- LiNi2P2 (I4/mmm), +1.5% (001) biaxial strain: HSE06 hybrid DFT (remark: without LO-TO splitting) top zone-centre optical mode 505 cm⁻¹
- RhIrCu4 (P4/mmm): rev-vdW-DF2 density of states within about 0.2 eV of the Fermi energy 0.985 states/eV per atom
- In4AlAs5 (R3m): r2SCAN meta-GGA volume 27.3 Å³ per atom
- Sc3RhGa2 (P4/mmm): GGA-PBEsol (remark: doubtful: the k-mesh, or the interpolation on it, may be too coarse) electrical resistivity at 300 K 32.1 uOhm cm
- KCaIrH6 (F-43m): MACE-MPA-0 (machine-learned potential) polycrystalline longitudinal elastic wave velocity v_l 4.173 km s⁻¹, polycrystalline transverse sound velocity 2.323 km s⁻¹, Debye temperature Θ_D from the average sound velocity 335.5 K
- CaMg2Au3 (P4/mmm): r2SCAN meta-GGA (remark: without LO-TO splitting) top zone-centre optical mode 245 cm⁻¹
- AgCr4NiS8 (F-43m): GGA-PBEsol (remark: doubtful) incompressibility 89 GPa
- w-boron nitride (P63mc), shear strain of +1.12% between the [1-100] and [11-20] directions: GGA-PBEsol lowest q = 0 optical phonon frequency ν_opt (minus sign if imaginary) 468.0 cm⁻¹, mean electronic dielectric constant ε_∞ 4.646, direction-averaged n(0) 2.155; vs experiment: unstrained BN (cubic, F-43m): electronic permittivity = 4.5 (300 K); unstrained BN (zincblende, F-43m): refractive index = 2.117 (visible range)
- GaZn2SbSO5 (P1): r2SCAN+D3(BJ) (remark: doubtful: it includes the strain energy of another functional's geometry) formation energy per atom -1.45 eV per atom
- CdInGaSiO6 (R3): r2SCAN meta-GGA formation energy per atom -2.05 eV per atom
- Ca2STe (P4/mmm): WC volume 27.2 Å³ per atom
- BaLaCoO4 (I4mm): HSE06 hybrid DFT (remark: doubtful: it relaxed to a cell whose proportions differ from the given one's by over 8%) density of states within about 0.2 eV of the Fermi energy 0.102 states/eV per atom, spin polarisation in the vicinity of the Fermi level 100 %, maximum local spin moment 2.123 Bohr magnetons
- Be2Zn3S2Se3 (R3m): HSE06 hybrid DFT calculated band gap 3.03 eV
- Zr2AsP (R3m): TASK density of states within about 0.2 eV of the Fermi energy 0.158 states/eV per atom, mean Fermi velocity ⟨v_F⟩ 3.631 10⁵ m/s, orientationally averaged unscreened plasma frequency 1.522 eV, intraband plasma frequency ω_p (E ∥ ab) 1.716 eV, orientationally averaged ρλ figure of merit 76.28 10⁻¹⁶ Ω m², ρλ perpendicular to the c-axis 60.18 10⁻¹⁶ Ω m²
- Ba3Ca3SeS5 (Cm): r2SCAN meta-GGA formation energy per atom -2.39 eV per atom
- CoNi5 (Cmmm): PET-OMat-S (machine-learned potential) volume 10.8 Å³ per atom
- BaGa2Se2Te2 (Cccm): HISS conduction-band effective mass 0.34 m_e
- beta-yttrium disilicate (C2/m): DFT-LDA formation energy per atom -3.56 eV per atom
- InGaAsP (P-4m2), +0.75% uniaxial strain along [001]: r2SCAN meta-GGA lowest q = 0 optical phonon frequency ν_opt (minus sign if imaginary) 52.36 cm⁻¹
- IrCu2 (C2/m): HSE06 hybrid DFT (remark: doubtful: it includes the strain energy of another functional's geometry) formation energy per atom 0.23 eV per atom
- CsLuSSe (R3m): GGA-PBEsol volume 28.5 Å³ per atom
- MgInSc2Ni (Cmcm): r2SCAN+rVV10 volume 19.5 Å³ per atom
- BaAg2TiF8 (P2/m), -1.5% biaxial strain in the (100) plane: r2SCAN meta-GGA calculated band gap 2.05 eV
- Mg2SeTe (I-42d), +0.75% (100) biaxial strain: r2SCAN meta-GGA c 12.45 Å, mass density 3.549 g cm⁻³, average distance from each atom to its closest neighbor 2.641 Å, minimum first-shell coordination distance d_min of Se 2.592 Å, largest Se–ligand distance in the first coordination shell 2.594 Å, perpendicular strain ε_⊥ along the (100) normal -1.025 %